r²SCAN+rVV10 run on Tl2ZnI4 (space group No. 4) finished: heat of formation = -0.71 eV atom⁻¹
PBE run on LiTi2Al5 (space group No. 123) finished: ρ = 3.15 g/cm³, energy above the convex hull of competing phases = 21 meV/atom, cohesive energy of the solid = 4.02 eV atom⁻¹, density of states at the Fermi level = 0.34 per eV per atom